Task: estimate the r²SCAN-L result for Ba3 H4 S2 Sr1 in Cm.
Answer: formation energy referenced to the P-3m1 phases of Ba2SH2 and Sr2SH2 9.456 meV per atom